Computed values

formula  space group  method  result
CuNiSr2Sb2  P-6m2, No. 187  r2SCAN+rVV10  volume-specific absorption cross-section σ_abs/V of a small sphere in H₂O (400–700 nm) 16 μm²/μm³; volume-specific absorption cross-section σ_abs/V of a small sphere in H₂O (700–1350 nm) 9.8 μm²/μm³
ZnInSb2  I-42d  r2SCAN+rVV10  3d-projected electron count per Zn site in the occupied bands 10; occupied Zn 3d band center relative to the Fermi level -6.87 eV; 5s-projected electron count per In site in the occupied bands 1.2; occupied In 5s band center relative to the Fermi level -5.57 eV; 5p-projected electron count per In site in the occupied bands 1.9; 5s-projected electron count per Sb site in the occupied bands 1.7
Zn4Ag2Y3  C2/m, No. 12  DFT-r2SCAN  DOS at the Fermi level 0.70 per eV per atom
Hf2CSb  P6_3/mmc, No. 194  DFT-r2SCAN  calculated band gap Eg 0.0 eV
VSe2  P21/m  r2SCAN+rVV10  crystal density 5.57 g/cm3
ScCaS2F  P4/nmm, No. 129  DFT-r2SCAN  electron band mass 0.46 m_e
C2H14CuF8N2O4V2  P-1  r2SCAN+U+rVV10  shear modulus of elasticity 15.8 GPa; modulus of elasticity 42.0 GPa; ν 0.33; crystal density 2.58 g/cm3; bulk modulus (K) 37.1 GPa; universal elastic anisotropy index 1.9
Hf3Zr4TaN8  R-3m  DFT-r2SCAN  plasma frequency ωp 7.39 eV; Fermi velocity vF (rms) 8.77 ×10⁵ m/s; resistivity–mean free path product (ρλ) 8.22 ×10⁻¹⁶ Ω m²; min. plasma freq. 7.34 eV; largest intraband plasma frequency 7.48 eV; ρλ product along the best axis 7.98 ×10⁻¹⁶ Ω m²
Ca2Mn(BO3)2  C2/m  r2SCAN+U  minimum B–O interatomic distance 1.36 Å; minimum Mn–O interatomic distance 2.15 Å; minimum Ca–O interatomic distance 2.45 Å
InSb3  P4/nmm, No. 129  r2SCAN+rVV10  R(450 nm) 72 %; R(550 nm) 72 %; R(633 nm) 68 %; R(650 nm) 67 %
NaMoO8P2  P2_12_12_1, No. 19  r2SCAN+U shifted to the HSE06 gap  energy at which direct absorption first reaches 1 per micrometre 3.45 eV; calculated absorption edge offset above Eg 0.12 eV; energy at which direct absorption first reaches 10 per micrometre 4.74 eV; α at 589 nm (direct transitions only) 0.00 per μm; limiting efficiency of a 0.5-micrometre-thick solar cell based on the direct absorption spectrum 0.7 %
MnCdNa2Br6  R3, No. 146  r2SCAN+U+rVV10  electron band mass 0.42 m_e
Tl2K2Se2S  C2/m, No. 12  r2SCAN+rVV10  electron band mass 0.23 m_e
MgSr3Ge2O8  P-3m1, No. 164  DFT-r2SCAN  electron band mass 0.41 m_e
SnCsPO4  Pnma, No. 62  DFT-r2SCAN  minimum P–O interatomic distance 1.51 Å; minimum Sn–O interatomic distance 2.14 Å; minimum Cs–O interatomic distance 3.02 Å
Fe5Zn2B2  Cmce  DFT-HSE06  calculated band gap Eg 0.0 eV
MoTi2Mg  P4/mmm, No. 123  DFT-r2SCAN  ⟨ε2^inter⟩ (800–2500 nm) 33
Bi2Ca2Sr2Se  I4/mmm, No. 139  r2SCAN+rVV10  volume 35 Å³/atom
Al6IrBa  P4/mmm, No. 123  DFT-r2SCAN  unscreened free-electron (Drude) plasma energy 4.83 eV; lowest principal unscreened plasma frequency 3.45 eV; lowest plasmon frequency 12.92 eV; quasi-static Q_LSPR (−ε1/ε2) at 633 nm 0.05; solar energy absorption of an opaque layer 39 %; daylight transmittance of a 10 nm film 31 %
C3H3O2N4I  P-1, No. 2  r2SCAN+rVV10  elastic constant C11 18.7 GPa; elastic constant C12 5.9 GPa; elastic constant C13 9.2 GPa; elastic constant C22 63.1 GPa; elastic constant C23 8.6 GPa; elastic constant C33 20.6 GPa
MoMg2Li3O6  C2/m, No. 12  r2SCAN+U  average QTAIM atomic volume of Li 3.0 Å^3; average QTAIM atomic volume of Mg 4.4 Å^3; average QTAIM atomic volume of Mo 9.1 Å^3; average QTAIM atomic volume of O 14.0 Å^3
Ag3Pd6Sb  P2_1/m, No. 11  DFT-r2SCAN  5p-projected electron count per Sb site in the occupied bands 3.1; occupied Sb 5p band center relative to the Fermi level -4.71 eV
Fe2Y  I4_1/amd, No. 141  DFT-r2SCAN  enthalpy of formation 0.0 eV per atom
Ni2RhCu5  Pbam  DFT-r2SCAN  total magnetic moment per atom 0.0 Bohr magnetons per atom